Calculated properties

At the r2SCAN+rVV10 level, GdH₂Br (No. 166) shows an E_exf of 15.0 meV/Å², an exfoliation energy per atom of 23 meV atom⁻¹, an ionization potential of the 2D sheet of 5.73 eV and a depth of the monolayer conduction band minimum below the vacuum level of 3.83 eV.
At the r2SCAN+rVV10 level, TiSeS (P3m1) shows an E_exf of 21.2 meV/Å², an exfoliation energy per atom of 74 meV atom⁻¹, a monolayer density of states at the Fermi level of 0.13 per eV per atom, a valence–conduction band overlap in the monolayer of 0.06 eV and a ΔV_vac across the monolayer of 0.02 eV.
At the r2SCAN+rVV10 level, AuInTe2 (P-1) shows an E_exf of 21.0 meV/Å², an exfoliation energy per atom of 81 meV atom⁻¹ and an ionization potential of the 2D sheet of 5.08 eV.
According to r2SCAN+rVV10, AuS₂Br (No. 20) has an E_exf of 14.3 meV/Å², an exfoliation energy per atom of 63 meV atom⁻¹ and an exfoliation energy relative to a lower-energy bulk stacking of 16.4 meV/Å².
According to r2SCAN+rVV10, Sc₂SeSBr₂ (No. 25) has an E_exf of 14.2 meV/Å², an exfoliation energy per atom of 47 meV atom⁻¹, a ΔV_vac across the monolayer of 0.20 eV and an out-of-plane distance between a layer's outermost nuclei of 5.81 Å.
At the r2SCAN+rVV10 level, InHfF₅ (No. 71) shows an E_exf of 16.8 meV/Å², an exfoliation energy per atom of 64 meV atom⁻¹ and an exfoliation energy relative to a lower-energy bulk stacking of 28.4 meV/Å².
According to r2SCAN+rVV10, MnPS4 (C2/m) has an E_exf of 19.8 meV/Å², an exfoliation energy per atom of 63 meV atom⁻¹, a monolayer density of states at the Fermi level of 0.13 per eV per atom, a valence–conduction band overlap in the monolayer of 0.23 eV and a monolayer work function of 5.22 eV.
At the r2SCAN+rVV10 level, HfCuBi (No. 51) shows an E_exf of 26.6 meV/Å², an exfoliation energy per atom of 60 meV atom⁻¹, an exfoliation energy relative to a lower-energy bulk stacking of 29.4 meV/Å², a monolayer density of states at the Fermi level of 0.46 per eV per atom and a monolayer work function of 4.17 eV.